Relaxed structures from a DFT study of an O vacancy near the interface of amorphous Al2O3 on monolayer MoS2

They can include metastable forms and reference structures, such as a clean host or a free molecule. Learned potentials proposed many of the starting structures, and made any amorphous part.

A periodic cell (Al120H16Mo32O187S64, charge +1, net moment 1 μB), relaxed in HSE06+D3(BJ):
419
Lattice="12.6898 10.9897 0 -12.6898 10.9897 0 0 0 19.6064" pbc="T T T"
S -4.367 4.481 1.548
S -1.186 4.482 1.547
S 0.398 7.228 1.54
S 6.739 12.726 1.549
S 0.401 18.217 1.544
S 0.376 1.749 1.609
S 1.974 4.478 1.576
S 5.152 4.479 1.555
S -5.954 7.226 1.56
S -2.788 7.237 1.551
S 3.576 7.218 1.553
S 6.737 7.224 1.558
S -10.691 9.967 1.572
S -7.529 9.971 1.557
S -4.367 9.974 1.558
S -1.221 9.978 1.57
S 1.998 9.969 1.569
S 5.16 9.971 1.554
S 8.324 9.972 1.552
S 11.475 9.973 1.565
S -9.114 12.727 1.555
S -5.95 12.725 1.553
S -2.779 12.725 1.563
S 0.372 12.743 1.62
S 3.573 12.729 1.554
S 9.912 12.723 1.554
S -4.365 15.47 1.552
S -1.183 15.471 1.557
S 1.973 15.468 1.582
S 5.15 15.469 1.555
S -2.784 18.224 1.552
S 3.577 18.208 1.555
Mo -2.776 3.575 3.087
Mo 0.387 3.583 3.121
Mo 3.568 3.564 3.1
Mo -4.365 6.308 3.089
Mo -1.193 6.317 3.075
Mo 1.983 6.317 3.091
Mo 5.154 6.304 3.099
Mo -9.106 9.045 3.095
Mo 3.583 9.045 3.093
Mo -5.946 9.059 3.099
Mo -2.787 9.062 3.106
Mo 0.378 9.055 3.082
Mo 6.744 9.059 3.095
Mo 9.906 9.063 3.101
Mo -10.701 11.815 3.093
Mo -7.534 11.807 3.092
Mo -4.37 11.807 3.094
Mo -1.203 11.803 3.112
Mo 1.988 11.816 3.093
Mo 5.155 11.807 3.089
Mo 8.321 11.805 3.086
Mo 11.489 11.799 3.103
Mo -5.951 14.555 3.095
Mo -2.776 14.566 3.095
Mo 0.39 14.574 3.132
Mo 3.569 14.554 3.103
Mo 6.739 14.555 3.093
Mo -4.365 17.299 3.09
Mo -1.189 17.309 3.082
Mo 1.985 17.307 3.094
Mo 5.154 17.294 3.1
Mo 0.382 20.044 3.085
S 0.394 1.734 4.639
S -4.362 4.478 4.631
S -1.204 4.513 4.621
S 1.985 4.496 4.641
S 5.155 4.473 4.637
S -5.946 7.223 4.634
S -2.776 7.222 4.624
S 0.388 7.228 4.621
S 3.569 7.221 4.638
S 6.742 7.225 4.633
S -10.713 9.961 4.594
S -7.532 9.976 4.635
S -4.369 9.979 4.643
S -1.193 9.969 4.639
S 1.974 9.96 4.584
S 5.159 9.976 4.631
S 8.323 9.98 4.637
S 11.497 9.97 4.636
S -9.115 12.717 4.624
S -5.953 12.724 4.634
S -2.789 12.734 4.628
S 0.396 12.724 4.647
S 3.577 12.717 4.623
S 6.74 12.722 4.629
S 9.907 12.732 4.616
S -4.364 15.47 4.634
S -1.204 15.505 4.629
S 1.991 15.487 4.649
S 5.157 15.463 4.639
S -2.774 18.218 4.623
S 0.394 18.221 4.626
S 3.571 18.211 4.639
H 2.051 10.595 6.555
H -10.683 10.693 6.608
H -4.383 6.985 6.788
H -4.231 17.901 6.758
H 8.838 12.54 6.954
H -3.51 12.94 7.072
O -1.282 3.409 7.259
H -9.462 13.324 7.316
H 3.27 13.304 7.332
O -1.244 14.467 7.342
O 2.273 2.665 7.364
O 2.3 13.6 7.367
O -10.428 10.944 7.504
O 2.291 10.872 7.452
O -1.124 6.342 7.746
O -4.196 6.904 7.731
O -1.876 8.935 7.655
O -0.985 17.556 7.695
O -4.077 17.859 7.709
O -2.082 20.136 7.703
O -0.359 0.645 7.825
O -0.27 11.557 7.841
O 9.333 12.496 7.771
O 4.754 13.016 7.801
O -7.936 13.062 7.765
O 1.008 8.688 7.947
O -3.14 12.595 7.886
O 0.786 19.881 7.879
Al -1.602 1.926 8.018
O 3.94 4.856 8.036
O -5.986 15.576 7.992
O 6.65 15.552 8.034
O 1.11 5.37 8.072
O 3.877 15.764 8.131
Al -0.642 15.863 8.116
O 1.114 16.313 8.082
Al 1.295 1.374 8.238
Al -0.615 4.638 8.231
Al -2.469 7.427 8.214
Al -0.527 9.797 8.238
Al 1.389 12.289 8.219
Al -1.337 12.993 8.21
Al -2.388 18.536 8.207
Al 0.448 7.024 8.31
Al 0.81 18.122 8.309
O 2.75 18.568 8.345
Al -0.639 20.867 8.255
Al 2.308 4.129 8.403
O -8.129 9.911 8.422
Al -7.365 14.612 8.381
Al 5.275 14.586 8.429
Al -10.167 9.392 8.484
Al 2.646 9.478 8.545
O 4.559 9.888 8.468
Al 2.235 15.022 8.483
Al -5.581 6.076 8.639
O -7.077 7.139 8.592
O 5.737 7.168 8.591
Al -5.458 17.063 8.611
Al -7.494 11.619 8.658
Al 5.203 11.621 8.746
Al 4.112 6.438 8.762
Al 3.967 17.394 8.782
O -5.822 12.065 9.087
O 0.515 2.85 9.195
O 6.863 12.07 9.178
O 0.523 13.686 9.182
Al -7.175 8.735 9.367
Al 5.579 8.735 9.413
Al -4.102 12.362 9.386
Al 8.612 12.408 9.434
O 2.382 12.014 9.669
O -10.423 12.144 9.7
O -2 1.925 9.764
O -1.082 15.802 9.847
O -1.127 4.681 9.925
O -2.602 7.137 9.917
O -2.535 18.205 9.907
O 0.156 7.247 10.026
O -0.579 9.868 10.005
O -1.756 12.882 9.965
O 0.264 18.301 10.003
O -0.607 20.945 10.047
O 2.739 3.848 10.081
O -3.294 10.988 10.146
O -5.81 9.356 10.237
O -10.518 9.695 10.244
O 9.344 10.98 10.189
O -7.366 14.437 10.174
O 5.276 14.354 10.216
O 2.642 14.682 10.162
O -5.115 6.193 10.339
O 6.922 9.354 10.283
O 2.23 9.572 10.278
O -5.023 17.177 10.317
O -7.837 11.618 10.44
O 3.727 6.22 10.482
O 4.885 11.51 10.541
O 3.717 17.114 10.533
Al 1.71 2.558 10.613
O -4.626 13.542 10.615
Al -0.886 3.031 10.709
Al 1.611 13.308 10.652
O 8.044 13.555 10.675
Al -0.908 14.269 10.702
Al -1.205 6.262 10.773
Al -1.41 11.245 10.814
Al 11.093 11.243 10.788
Al -6.457 12.927 10.829
Al -1.12 17.378 10.754
O -8.043 8.564 10.888
O 4.696 8.569 10.918
Al 0.582 8.773 10.935
Al -9.545 11.191 10.916
Al 6.251 12.909 10.889
Al 0.612 19.824 10.914
Al 3.162 11.129 11.009
Al 4.064 4.502 11.103
Al -4.444 10.085 11.075
Al 4.005 15.399 11.115
Al 8.252 10.075 11.164
Al -3.759 7.111 11.343
Al -3.694 18.133 11.335
O -0.205 1.248 11.358
O 0.222 11.868 11.392
Al 3.431 7.594 11.642
Al 3.45 18.511 11.635
Al -7.042 9.942 11.739
O 0.592 3.337 11.807
Al -5.854 5.601 11.813
O -3.509 8.811 11.831
Al 5.66 9.952 11.781
O 0.506 14.201 11.828
Al -5.792 16.6 11.782
O 9.218 8.816 11.883
O -5.624 11.165 11.966
O 7.078 11.155 12.038
O -2.121 14.52 12.029
O -2.096 3.42 12.073
O -2.487 6.133 12.105
O 1.749 7.879 12.122
O 2.639 12.626 12.15
O -10.101 12.704 12.091
Al -3.83 14.097 12.055
Al 8.856 14.101 12.104
O -2.401 17.206 12.099
O 1.797 18.907 12.118
O -0.082 16.666 12.228
O 5.358 5.012 12.271
O -0.149 5.699 12.279
O -0.625 8.424 12.348
O 5.322 15.934 12.303
O -0.593 19.403 12.311
O -8.743 10.419 12.371
O 3.928 10.319 12.461
O -2.022 10.822 12.483
O 10.616 10.816 12.507
O 2.912 4.414 12.61
O -6.788 13.284 12.588
O 5.89 13.257 12.642
O 2.891 15.335 12.635
O -4.972 4.308 12.694
O 7.791 6.784 12.741
O -4.957 15.291 12.665
Al 0.717 1.633 12.846
O -4.943 6.782 12.761
Al 0.776 12.509 12.926
Al -2.133 9.114 13.024
Al 1.022 4.466 13.105
Al -1.732 4.868 13.097
Al 1.026 15.399 13.084
Al -1.718 15.922 13.093
Al 0.499 18.134 13.109
Al -2.069 20.108 13.089
Al 0.442 7.155 13.151
O -6.469 9.017 13.161
O 6.239 9.011 13.204
O -3.844 12.774 13.18
O 8.817 12.782 13.234
O 4.015 7.154 13.313
O 4.037 18.104 13.31
O -11.305 11.052 13.641
Al -5.587 12.235 13.586
Al 7.094 12.23 13.647
Al -9.485 13.713 13.591
Al 3.224 13.683 13.624
Al -2.348 12.029 13.696
Al 10.332 12.048 13.699
Al -6.579 14.805 13.668
Al 6.098 14.791 13.703
Al -9.56 10.836 13.808
O 1.434 11.011 13.81
Al 3.167 10.822 13.906
Al 3.404 5.609 13.999
Al 3.416 16.561 14.001
O -0.677 1.557 14.074
O 1.487 2.881 14.112
Al -4.552 5.694 14.105
O 1.574 5.895 14.13
Al -7.759 8.393 14.142
O -0.672 12.532 14.073
O 1.492 13.829 14.127
Al -4.552 16.709 14.106
O 1.589 16.853 14.113
Al 4.929 8.403 14.175
O -0.488 4.341 14.319
O -3.037 4.742 14.314
O -0.484 15.328 14.293
O -3.029 15.783 14.298
O -3.215 8.658 14.45
O 4.356 3.884 14.45
O 9.477 8.628 14.49
O 4.35 14.861 14.485
O -8.971 12.285 14.612
O -0.565 18.125 14.627
O -0.605 7.137 14.684
Al -5.177 9.142 14.734
O 3.761 12.281 14.674
Al 7.502 9.138 14.771
O -5.715 10.9 14.763
O 6.954 10.895 14.82
O -5.797 13.599 14.787
O 6.877 13.596 14.839
O -6.109 16.232 14.787
O 6.578 16.226 14.808
O -0.971 20.727 14.81
O -9.025 9.504 14.855
O -0.961 9.746 14.922
O 3.68 9.493 14.955
Al -12.425 10.956 14.998
Al 0.279 10.936 15.116
O -2.892 11.416 15.198
O 9.808 11.414 15.209
Al -0.086 2.823 15.383
Al -0.087 13.816 15.377
O 6.044 8.235 15.504
O -6.643 8.251 15.47
Al 0.074 16.632 15.644
Al 0.055 5.629 15.682
O -4.183 6.545 15.698
O -4.204 17.538 15.72
O 3.659 5.859 15.791
Al -2.526 7.111 15.752
O 3.664 16.844 15.794
Al -2.553 18.124 15.753
Al -0.123 19.363 15.927
Al -2.765 4.329 16.043
Al -0.14 8.37 16
Al -2.643 9.792 16.011
Al 10.041 9.794 16.015
Al -2.761 15.338 16.022
O 1.172 20.616 16.059
O 0.531 1.267 16.202
O -1.867 2.804 16.237
Al 4.443 4.323 16.218
O 1.164 9.615 16.209
O -1.874 13.806 16.212
Al 4.446 15.319 16.247
O 0.518 12.283 16.255
O -1.668 5.653 16.41
Al -9.8 9.521 16.433
O -4.43 9.622 16.402
O 8.265 9.62 16.433
Al -8.594 12.415 16.357
Al 4.106 12.424 16.425
O -1.662 16.668 16.377
O 0.693 4.1 16.476
Al 2.894 9.521 16.527
O 0.694 15.105 16.459
Al -5.572 5.5 16.585
O 0.978 6.987 16.614
Al -5.605 11.007 16.605
Al -5.649 13.734 16.55
Al 7.043 13.736 16.599
Al -5.577 16.484 16.579
O 0.99 17.998 16.578
Al 7.085 11.004 16.654
Al -2.826 12.383 16.66
Al 9.874 12.37 16.679
O -1.748 19.348 16.729
O 3.378 3.001 16.777
O -4.335 4.122 16.79
O -1.787 8.341 16.766
O -6.942 12.294 16.828
O 3.379 14.002 16.819
O -4.334 15.108 16.758
O 5.757 12.297 16.904
O -6.763 15.064 17.02
Al 2.655 6.601 17.095
O -9.663 11.173 17.144
O -4.518 12.423 17.111
O 8.185 12.42 17.14
O 5.929 15.074 17.054
Al 2.657 17.608 17.075
Al -7.095 8.08 17.156
Al 5.59 8.06 17.19
O 3.02 11.19 17.21
O -9.035 8.148 17.258
O 3.652 8.125 17.32
O -2.111 10.987 17.466
O 10.594 10.967 17.468
Al 2.002 3.803 17.594
O -6.345 6.656 17.643
Al -11.306 11.76 17.628
Al 1.989 14.821 17.598
O 6.34 6.63 17.661
O -6.717 9.784 17.666
O 5.971 9.764 17.701
Al 1.376 11.791 17.684
H 11.37 10.816 18.034
H -1.342 10.862 18.046
O 2.653 5.268 18.178
O 2.636 16.291 18.178
H -7.233 10.221 18.346
H 5.494 10.184 18.419
O 1.563 2.333 18.526
O -12.316 10.769 18.596
O 1.544 13.37 18.553
O 0.343 10.855 18.687
H 0.598 10.061 19.148
H 0.676 21.122 19.239
H 1.033 2.335 19.34
H 1.015 13.381 19.367

A periodic cell (Al120H16Mo32O187S64), relaxed in HSE06+D3(BJ):
419
Lattice="12.6898 10.9897 0 -12.6898 10.9897 0 0 0 19.6064" pbc="T T T"
S 0.457 1.734 1.624
S -4.286 4.467 1.57
S -1.106 4.469 1.564
S 2.056 4.464 1.587
S -5.873 7.21 1.584
S -2.71 7.225 1.573
S 0.477 7.219 1.558
S 3.657 7.204 1.562
S 6.819 7.207 1.572
S -10.613 9.951 1.584
S -7.448 9.955 1.579
S -4.285 9.959 1.585
S -1.142 9.961 1.601
S 2.071 9.958 1.583
S 5.24 9.957 1.563
S 8.404 9.957 1.567
S -9.035 12.711 1.571
S -5.869 12.708 1.577
S -2.699 12.707 1.589
S 0.449 12.726 1.647
S 3.649 12.715 1.572
S 6.82 12.713 1.567
S 9.992 12.71 1.571
S -7.456 15.451 1.571
S -4.284 15.451 1.574
S -1.103 15.453 1.58
S 2.053 15.45 1.605
S 5.23 15.453 1.578
S -2.704 18.206 1.569
S 0.482 18.197 1.564
S 3.656 18.189 1.576
S -1.136 20.945 1.581
Mo 3.648 3.55 3.115
Mo -2.694 3.559 3.107
Mo 0.469 3.57 3.134
Mo -4.283 6.292 3.112
Mo -1.112 6.303 3.093
Mo 2.064 6.303 3.102
Mo 5.233 6.289 3.111
Mo -9.028 9.029 3.113
Mo -5.866 9.045 3.123
Mo -2.707 9.045 3.134
Mo 0.462 9.041 3.107
Mo 3.663 9.032 3.102
Mo 6.822 9.044 3.107
Mo 9.984 9.046 3.116
Mo -10.622 11.798 3.107
Mo -7.457 11.792 3.113
Mo -4.291 11.791 3.122
Mo -1.124 11.786 3.141
Mo 2.068 11.8 3.114
Mo 5.236 11.789 3.102
Mo 8.402 11.789 3.102
Mo 11.569 11.784 3.117
Mo -5.873 14.539 3.116
Mo -2.697 14.549 3.119
Mo 3.65 14.537 3.125
Mo 6.82 14.539 3.114
Mo -4.285 17.283 3.108
Mo -1.11 17.293 3.101
Mo 2.065 17.289 3.117
Mo 5.233 17.277 3.123
Mo 0.461 20.028 3.101
Mo 0.47 14.558 3.157
S -1.119 4.498 4.637
S -2.693 7.203 4.648
S 0.472 7.209 4.639
S 3.649 7.208 4.647
S 6.819 7.213 4.647
S -10.635 9.945 4.609
S 2.066 9.947 4.608
S 5.238 9.959 4.643
S -9.042 12.704 4.642
S 3.662 12.697 4.642
S 6.82 12.703 4.647
S 9.989 12.714 4.634
S -2.696 18.204 4.641
S 0.472 18.206 4.645
S 0.473 1.72 4.652
S -4.279 4.46 4.653
S 2.066 4.485 4.653
S -5.865 7.208 4.655
S -7.456 9.961 4.655
S -4.29 9.964 4.67
S -1.111 9.95 4.667
S 8.401 9.963 4.652
S -5.877 12.71 4.658
S -2.71 12.719 4.656
S 0.477 12.706 4.673
S 5.238 15.446 4.661
S -7.458 15.451 4.653
S -4.286 15.457 4.655
S -1.124 15.491 4.651
S 2.072 15.469 4.674
S 3.65 18.196 4.66
S -1.114 20.944 4.651
H 2.376 10.45 6.64
H -10.717 10.727 6.611
H -4.52 7.047 6.799
H -4.278 17.951 6.768
H 8.775 12.394 6.993
H -3.39 13.131 7.149
O -1.34 3.378 7.227
H -9.5 13.372 7.343
O -1.236 14.461 7.343
O 2.229 2.718 7.378
H 3.363 13.204 7.371
O 2.367 13.444 7.377
O -10.469 10.977 7.508
O 2.392 10.606 7.594
O -1.255 6.294 7.748
O -4.3 6.923 7.73
O -2.058 8.948 7.674
O -7.99 13.143 7.75
O -0.982 17.552 7.696
O -4.086 17.855 7.707
O -2.089 20.126 7.693
O -0.389 0.637 7.821
O -0.247 11.497 7.835
O 9.313 12.444 7.779
O 4.823 13.003 7.792
O 0.744 8.616 7.878
O -3.087 12.641 7.916
O -5.97 15.562 7.931
O 0.773 19.879 7.877
Al -1.642 1.901 8
O 3.91 4.995 8.014
O 1.001 5.338 8.034
O 6.602 15.569 8.019
O 3.819 15.709 8.14
Al -0.646 15.861 8.115
O 1.113 16.272 8.098
Al 1.244 1.413 8.237
Al -0.69 4.584 8.236
Al -2.577 7.408 8.211
Al -0.663 9.765 8.224
O 5.214 9.959 8.18
Al 1.467 12.107 8.211
Al -2.403 18.528 8.196
Al 2.321 4.231 8.347
Al 0.311 6.96 8.301
Al -1.219 13.001 8.255
Al -7.419 14.721 8.338
Al 0.809 18.108 8.312
Al -0.654 20.861 8.257
O -8.184 9.945 8.424
Al 5.255 14.578 8.433
O 2.721 18.565 8.352
Al 2.457 8.985 8.478
Al -10.196 9.411 8.481
Al 2.173 14.894 8.487
Al -5.658 6.085 8.645
O -7.152 7.141 8.586
O 5.747 7.14 8.593
Al -7.543 11.68 8.622
Al -5.492 17.051 8.599
Al 3.98 6.68 8.694
Al 5.397 11.596 8.67
Al 3.905 17.348 8.774
O -5.86 12.101 9.031
O 0.569 13.621 9.102
O 0.414 2.837 9.208
O 6.948 12.173 9.244
Al 5.739 8.771 9.301
Al -4.146 12.391 9.343
Al -7.243 8.744 9.354
Al 8.691 12.468 9.5
O -2.062 1.95 9.747
O 2.342 11.921 9.722
O -10.476 12.185 9.693
O -1.09 15.797 9.848
O -1.202 4.666 9.93
O -2.686 7.109 9.914
O -2.54 18.211 9.899
O 2.687 3.918 10.036
O 0.069 7.214 10.026
O -0.651 9.851 10.002
O -1.699 12.887 10.001
O 0.259 18.298 10.003
O -3.335 11.034 10.131
O -7.406 14.551 10.135
O -0.613 20.94 10.05
O -5.874 9.381 10.211
O 2.203 9.393 10.245
O -10.536 9.725 10.24
O 9.365 10.985 10.222
O 5.272 14.363 10.222
O 2.619 14.598 10.175
O -5.195 6.195 10.347
O -5.011 17.151 10.303
O 7.022 9.263 10.368
O -7.891 11.74 10.385
O 3.642 6.327 10.453
O 4.923 11.45 10.49
O 3.68 17.078 10.531
Al 1.681 2.622 10.581
O -4.669 13.567 10.585
Al -0.93 3.021 10.71
Al 1.572 13.219 10.66
O 8.075 13.612 10.732
Al -1.289 6.242 10.772
O 4.7 8.663 10.76
Al -1.424 11.249 10.823
Al 11.083 11.214 10.816
Al -6.53 13.029 10.765
Al -0.967 14.304 10.76
Al -1.135 17.386 10.75
O -8.074 8.55 10.896
Al 0.488 8.741 10.936
Al 3.21 10.992 10.913
Al -9.563 11.248 10.89
Al 6.278 12.928 10.879
Al 0.614 19.824 10.911
Al -4.493 10.113 11.032
Al 4.001 4.638 11.05
Al 3.967 15.359 11.108
Al 8.299 10.075 11.214
Al -3.833 7.101 11.336
Al -3.714 18.146 11.321
O -0.268 1.261 11.371
O 0.221 11.815 11.414
Al 3.337 7.782 11.519
Al 3.437 18.475 11.632
Al 5.704 9.934 11.693
O 0.558 3.351 11.795
Al -5.909 5.591 11.825
O -3.586 8.813 11.78
Al -7.053 9.914 11.752
O 0.471 14.17 11.822
Al -5.835 16.635 11.756
O 9.263 8.805 11.915
O -5.658 11.136 11.979
O 7.101 11.164 12.041
Al -3.892 14.111 12.042
O -2.181 14.544 12.047
O -2.108 3.416 12.108
O -2.566 6.115 12.109
O 1.648 7.918 12.15
O -10.132 12.743 12.068
O -2.416 17.221 12.093
O 1.795 18.895 12.108
O 2.621 12.578 12.197
Al 8.847 14.13 12.173
O -0.102 16.654 12.22
O 5.308 5.067 12.254
O -0.22 5.702 12.287
O -0.737 8.4 12.342
O -8.736 10.472 12.331
O 5.272 15.917 12.319
O -0.581 19.405 12.313
O 3.881 10.228 12.421
O -2.074 10.823 12.475
O 10.601 10.808 12.536
O -6.805 13.312 12.539
O 2.856 4.468 12.578
O 5.882 13.254 12.634
O 2.853 15.316 12.631
O 7.763 6.807 12.724
O -5.005 15.317 12.65
O 7.676 15.312 12.732
Al 0.697 1.652 12.828
O -5.001 6.784 12.766
Al 0.754 12.481 12.944
Al -2.242 9.111 12.972
Al 0.985 4.487 13.093
Al -1.764 4.877 13.108
Al 0.993 15.382 13.078
Al -1.758 15.946 13.103
Al 0.494 18.123 13.1
Al -2.05 20.097 13.121
Al 0.363 7.166 13.157
O 3.944 7.246 13.22
O -6.503 8.997 13.172
O 6.224 9.033 13.175
O -3.886 12.783 13.162
O 8.804 12.797 13.286
O 4.016 18.085 13.311
Al 3.175 2.755 13.557
O -11.315 11.066 13.618
Al -5.634 12.24 13.554
Al 7.072 12.23 13.641
Al 3.184 13.676 13.619
Al -6.621 14.828 13.632
Al -2.393 12.034 13.689
Al 10.318 12.048 13.715
Al 6.062 14.785 13.71
Al -9.567 10.851 13.773
Al 3.124 10.856 13.835
O 1.386 11 13.845
Al 3.357 5.697 13.914
Al 3.391 16.541 13.994
O -0.688 1.556 14.077
O 1.461 2.901 14.096
Al -4.592 5.699 14.11
O 1.511 5.928 14.12
Al 4.868 8.463 14.108
O -0.715 12.533 14.073
O 1.451 13.826 14.134
Al -4.598 16.73 14.09
O 1.566 16.84 14.106
Al -7.787 8.369 14.152
O -0.521 4.344 14.329
O -3.07 4.742 14.327
O -0.523 15.332 14.289
O -3.074 15.808 14.296
O 4.328 3.897 14.397
O -3.291 8.715 14.417
O 9.471 8.613 14.51
O 4.315 14.857 14.486
O -8.992 12.305 14.576
O -0.579 18.122 14.612
O -0.697 7.13 14.702
Al 7.445 9.14 14.749
Al -5.212 9.162 14.723
O 3.74 12.282 14.66
O -9.051 9.509 14.821
O -5.763 10.915 14.752
O 6.923 10.901 14.817
O -5.847 13.61 14.757
O 6.836 13.595 14.846
O -6.154 16.249 14.768
O 6.539 16.232 14.827
O -0.975 20.719 14.792
O 3.634 9.54 14.924
O -1.001 9.752 14.968
Al -12.435 10.959 14.978
Al 0.235 10.939 15.146
O -2.933 11.429 15.194
O 9.801 11.398 15.223
Al -0.104 2.823 15.378
Al -0.129 13.82 15.375
O -6.671 8.254 15.477
O 5.974 8.252 15.457
Al 0.038 16.636 15.639
Al 0.02 5.624 15.683
O 3.623 5.894 15.72
O -4.202 6.553 15.695
O -4.255 17.552 15.716
Al -2.603 18.137 15.75
Al -2.533 7.076 15.771
O 3.638 16.845 15.789
Al -0.146 19.366 15.911
Al -0.192 8.38 16.012
Al -2.69 9.794 15.994
Al 9.999 9.784 16.026
Al -2.807 15.352 16.015
O 1.154 20.617 16.044
Al -2.795 4.311 16.052
Al 4.407 4.354 16.147
O 0.515 1.267 16.195
O -1.896 2.79 16.241
O 1.116 9.623 16.25
O -1.918 13.821 16.207
Al 4.421 15.321 16.246
O 0.472 12.295 16.27
Al -8.622 12.438 16.318
O -1.695 5.625 16.443
Al -9.818 9.53 16.406
O -4.475 9.641 16.401
O 8.22 9.612 16.422
Al 4.074 12.427 16.41
O -1.704 16.681 16.366
O 0.666 4.099 16.476
Al 2.859 9.547 16.494
Al -5.696 13.75 16.52
O 0.654 15.111 16.458
Al -5.602 5.504 16.593
O 0.934 6.994 16.598
Al -5.645 11.026 16.591
Al 7.047 11.004 16.646
Al 7.008 13.736 16.603
Al -5.626 16.498 16.558
O 0.96 18 16.57
O 3.35 3.024 16.725
Al -2.869 12.394 16.653
Al 9.847 12.358 16.689
O -4.382 15.121 16.744
O -1.768 19.351 16.724
O -4.368 4.122 16.797
O -1.847 8.336 16.774
O -6.979 12.311 16.813
O 3.347 14.007 16.811
O 5.723 12.301 16.906
Al 2.626 6.618 17.042
O -6.815 15.081 16.983
Al 5.534 8.071 17.144
O -9.677 11.185 17.112
O -4.561 12.444 17.095
O 8.153 12.416 17.136
O 5.897 15.077 17.066
Al 2.628 17.613 17.064
Al -7.118 8.091 17.161
O -9.062 8.156 17.24
O 2.987 11.204 17.202
O 3.61 8.143 17.281
O -2.156 11.001 17.467
O 10.551 10.955 17.494
Al 1.993 3.814 17.57
O 6.285 6.648 17.632
Al -11.313 11.767 17.617
Al 1.957 14.827 17.589
O -6.367 6.667 17.653
O -6.757 9.801 17.663
O 5.927 9.768 17.676
Al 1.345 11.797 17.69
H 11.339 10.807 18.043
O 2.644 5.288 18.128
H -1.392 10.888 18.053
O 2.602 16.298 18.171
H -7.287 10.246 18.326
H 5.439 10.188 18.388
O 1.574 2.342 18.512
O -12.31 10.777 18.597
O 1.518 13.379 18.552
O 0.336 10.879 18.734
H 0.549 10.006 19.054
H 0.687 21.127 19.235
H 1.075 2.34 19.344
H 1.025 13.387 19.387
